Computed values

gas-phase dissociative ionization e⁻ + NiCl2(OMe2) → NiCl2⁺ + Me2O + 2 e⁻
functional: r²SCAN-D4//ωB97X-D3(BJ)
remark: not checked against measurements; a ground state's spin is unsure
thermochemical onset at 0 K: 12.18 eV

a-HfO2 (F coverage: 6.7 nm⁻²), reaction F* + aniline → NHPh* + HF, in-plane cell area 1.19 nm²
functional: rev-vdW-DF2//r²SCAN+rVV10
remark: r2SCAN+rVV10 missed its lab check on barriers; one patch of a glass that a learned potential made; the slab has a lower form
apparent activation energy relative to the separated reactants: 0.83 eV

gas-phase reaction Mo(MeCp)(CO)(NO) + HOSiH2OSiH2OH → MoH(OSiH2OSiH2OH)(MeCp)(CO)(NO), second reactant: a molecular model of a pair of neighbouring silanols; surface modeled: silica
functional: ωB97X-D3(BJ)
ΔS‡ (298 K, 1 bar, singlet path, vs. separated reactants): -213.9 J/(mol K)
ΔZPE‡ (singlet, relative to separated reactants): -5.5 kJ/mol

a-InGaZnO4 (low density, 5.53 g/cc), Zn atom (neighbours O at 1.97, 1.98, 2.16 and 2.33 Å; H at 1.68 Å; nearest metal Zn at 2.85 Å; 1.68 Å from the defect) at interstitial H (charge -1; as H on metal; nearest metals Zn at 1.7 Å, Zn at 1.9 Å, Zn at 2.1 Å, Ga at 2.7 Å and Zn at 2.7 Å)
functional: r²SCAN ΔSCF
remark: not checked against measurements; a learned potential made the glass; usually not the lowest form at this charge; without the cell's charged background, about 0.2 eV higher per unit of positive charge
ΔBE(Zn 2p) relative to the Zn mean in the defect-free film: -0.26 eV

β-phase ZrF4(-111), ligand transfer F* + HCl → Cl* + HF, which hands Cl to a top Zr atom (originally bonded to 6 F), 1.80 nm² slab cell
functional: RPBE//r²SCAN+rVV10
remark: not checked against measurements
adsorption energy of the reactant in the initial state, negative when bound: 0.11 eV
reaction energy at infinite separation of both reactants and products: 0.35 eV
reaction energy from the separated reactants to the adsorbed products, before desorption: 0.54 eV
ΔE_des of the gaseous product: -0.18 eV

the reaction Al(N(CH3)2)Br2* → AlBr2* + N(CH3)2* on Al-terminated Al3Ti(110)
functional: rev-vdW-DF2
breaking Al-N bond distance at the TS: 3.13 angstrom
imaginary frequency of the transition state (magnitude, rigid slab): 115 cm-1
net Bader charge of the adsorbate at the transition state: -1.45 e
ΔE_ZPE‡ for the forward reaction: -0.05 eV

gaseous GaMe2(NHtBu), name: (tert-butylamido)dimethylgallium
functional: ωB97X-D3(BJ)
Ga(center)–C(ligand) distance: 1.966 angstrom
Ga–N distance: 1.829 angstrom
C-Ga-C bond angle: 123 deg
smallest C–Ga–N bond angle: 113 deg
maximum C-Ga-N angle: 124 deg

low-density amorphous SiO2, one H2 molecule, most stable site in a single supercell, center 3.11 Å from the nearest unperturbed host atom, shortest guest–host distance d(H–O) = 2.77 Å, static
functional: r²SCAN+rVV10
remark: the glass is a bond-switching model
net Bader charge on the molecule: 0.01 e
length of the intramolecular bond (r_intra): 0.746 angstrom
maximum atomic displacement of the glass: 0.02 angstrom
strain energy E_strain of the host glass: 0.00 eV